Computed values

Crystal	Symmetry	System	Theory	Remark	Result	measured
Bi₂Mg₂O₇	C2/m, monoclinic	-	GGA-PBEsol	-	E_f -1.4 eV/atom	-
HfZrSnC	P63mc	-	SOGGA	-	D(E) averaged from about 0.2 eV below to about 0.2 eV above EF 0.385 states/eV per atom	-
TiPtTe4	P-3m1	-	r2SCAN+rVV10	-	a 3.935 Å; unit cell dimension c 11.95 Å; calculated density 7.810 g/cc; avg. NN distance rNN 2.734 Å	-
Cd₂SeTe₅Zn₄	P3m1, trigonal	-	TPSS	-	calculated bandgap 0.5 eV	-
CaFeOS	P2₁, monoclinic	ε_biax = +2.4% in the (100) plane	PET-OMat-S+D3(BJ) (machine-learned potential)	-	ω_max(Γ) of the simulation cell 525.9 cm⁻¹; total energy per atom referenced to zero strain 8.403 meV per atom; direction-averaged in-plane stress σip (positive for tension) 3.042 GPa	-
Mn₂PtW	P4/mmm, tetragonal	uniaxial strain ε = -0.8% along [110]	GGA-PBEsol	without LO-TO splitting	top zone-centre optical mode 269 cm⁻¹	-
CuInSb	P3m1, trigonal	-	HSE	-	D(E) averaged from about 0.2 eV below to about 0.2 eV above EF 0.356 states/eV per atom; mean carrier speed at the Fermi energy 12.07 10⁵ m/s	-
Ti3MoRu2	P4/mmm	-	MS0	-	mean atomic volume 15 Å3/atom	-
Pb₂SSe	C2/m, monoclinic	-	GGA-PBEsol	-	Debye temperature from elastic constants 216.9 K	-
PbZrO₃ (lead zirconate)	P2₁/m, monoclinic	4 GPa	r²SCAN	-	maximum distance from Zr to its first-shell neighbors 2.315 Å; ΔV/V0 -3.537 %	-
CaMg3Se4	Cm	-3.6% uniaxial strain along [010]	GGA-PBEsol	without LO-TO splitting	top zone-centre optical mode 305 cm⁻¹	-
CdTiO₃ (cadmium titanate)	Cmc2₁, orthorhombic	keeping the ZnTiO₃ lattice	HSE12	-	calculated bandgap 4.4 eV	unstrained CdTiO3 (phase not stated): band gap 2.8 eV
infinite-layer CuO₂Sr	-	-	WC	-	D(E) averaged from about 0.2 eV below to about 0.2 eV above EF 0.177 states/eV per atom; mean carrier speed at the Fermi energy 6.823 10⁵ m/s	-
S₃Se₃TiV₂	P3m1, trigonal	-	r2SCAN+SOC	-	D(E) averaged from about 0.2 eV below to about 0.2 eV above EF 0.399 states/eV per atom; maximum spin magnetic moment on a single atom 1.273 μB; largest magnitude of the atomic orbital moment μL 0.016 μB	-
AgCuIn	I4mm, tetragonal	-	r²SCAN	doubtful: it relaxed to a cell whose proportions differ from the given one's by over 8%	E_f 0.0 eV/atom	-
CdMg₂O₄Zn	I4̄2m, tetragonal	-	PBEsol+D3(BJ)+U	-	electron effective mass m* 0.25 m₀	-
Ag₃Ga	Pm3̄m, cubic	-	rSCAN	-	D(E) averaged from about 0.2 eV below to about 0.2 eV above EF 0.302 states/eV per atom	-
Ga₇InS₂Se₆	P3m1, trigonal	uniaxial strain ε = -2% along [112̄0]	HSE06+D3(BJ)	-	calculated bandgap 1.8 eV	-
AlGePt	F4̄3m, cubic	keeping the PtAlSn lattice	PET-OMAD-S (machine-learned potential)	-	softest optical mode frequency at q = 0 (negative if unstable) 119.7 cm⁻¹	-
Au₂Ca₂F₂SeTe	P4mm, tetragonal	-	GGA-PBEsol	-	E_f -1.8 eV/atom	-
Hf₂In₂N	R3̄m, rhombohedral	4 GPa	GGA-PBEsol	-	mean atomic volume 18 Å3/atom	-
W₂Zr₃	I4/mmm, tetragonal	keeping the Ta₃W₂ lattice	PET-OMat-S (machine-learned potential)	-	softest optical mode frequency at q = 0 (negative if unstable) 71.39 cm⁻¹	-
Ag₂I₆Te	P3̄1m, trigonal	-	r2SCAN+rVV10	doubtful	mh* (harmonic average over directions) 0.824 m₀	-
Ba₄PoTe₃	Pm3̄m, cubic	ε_biax = +2.4% in the (001) plane, all other strains zero	GGA-PBEsol	-	calculated bandgap 1.5 eV	-